{"formula": "RbBS3", "sg": "P21/c", "case": "interstitial H", "xc": "r²SCAN with HSE06 band edges", "unpaired electrons (charge +1)": 0.00, "unpaired electrons (charge 0)": 1, "unpaired electrons (charge -1)": 0.00}
{"formula": "erbium pyrogermanate (Er2Ge2O7)", "case": "aluminum on the germanium site", "xc": "r²SCAN with HSE06 band edges", "remark": "further charges may be stable", "unpaired electrons (charge 0)": 1, "unpaired electrons (charge -1)": 0.00}